Simulation summary

Within WC, tetragonal FeAg (#123) is found to have a magnetic moment per atom of 1.40 Bohr magnetons per atom.